First-principles data

Formula	System	Method	Remark	Adsorption free energy in the harmonic approximation at 200 °C and 10 Pa [eV]	Adsorption free energy in the harmonic approximation at 300 °C and 10 Pa [eV]	Adsorption free energy in the harmonic approximation at 400 °C and 10 Pa [eV]
Co(CO)4 on Co(0001)	-	rev-vdW-DF2	this method missed its lab check on binding energies; a ligand is bound by another atom than usual	-2.13	-1.80	-1.48
iPr-dad adsorbed on Co/Si-terminated CoSi2(110)	iPr-dad: 1,4-diisopropyl-1,4-diazabutadiene	optB88-vdW//rev-vdW-DF2	the same calculation in rev-vdW-DF2 missed its lab check on binding energies	-1.11	-0.79	-0.46
SiCl(CH3)3 on Ni(111)	-	rev-vdW-DF2	this method missed its lab check on binding energies	0.61	0.84	1.07
HCl adsorbed on Si-terminated IrSi(011) (axes b < a < c)	-	r2SCAN+rVV10//rev-vdW-DF2	the same calculation in rev-vdW-DF2 missed its lab check on binding energies	0.58	0.78	0.98
CH2CHOH on Mo(110)	-	optB88-vdW//rev-vdW-DF2	the same calculation in rev-vdW-DF2 missed its lab check on binding energies	-0.46	-0.18	0.09
SiCl3I/TiSi2(021) adsorption system (C49 phase, Si outermost layer, axes ordered a < c < b)	-	rev-vdW-DF2	this method missed its lab check on binding energies	0.85	1.10	1.35
Ru(Me-amd)2(CO)2 adsorbed on Ru/Si-terminated CsCl-type RuSi(110)	Me-amd: N,N'-dimethylacetamidinate	r2SCAN+rVV10//rev-vdW-DF2	the same calculation in rev-vdW-DF2 missed its lab check on binding energies	0.36	0.69	1.01
surface-bound SiCl3CH2CHCH2 on silicon-terminated NiSi2(111)	-	rev-vdW-DF2	this method missed its lab check on binding energies	0.34	0.65	0.95
HI adsorbed on Si-terminated TiSi(210) (axes b < c < a)	-	optB88-vdW//rev-vdW-DF2	the same calculation in rev-vdW-DF2 missed its lab check on binding energies	0.39	0.61	0.83
Sc(acac)3 adsorbed on Sc/Si-terminated ScSi(010) (axes c < a < b)	acac: acetylacetonate	RPBE//rev-vdW-DF2	the same calculation in rev-vdW-DF2 missed its lab check on binding energies; the program warned about an electronic state	-0.50	-0.12	0.25
atomic F adsorbed on Al-terminated Al3Ta(110)	-	r2SCAN+rVV10//rev-vdW-DF2	the same calculation in rev-vdW-DF2 missed its lab check on binding energies	-4.41	-4.20	-3.99
CH3CCH on Ru(0001)	-	optB88-vdW//rev-vdW-DF2	the same calculation in rev-vdW-DF2 missed its lab check on binding energies	-1.66	-1.40	-1.14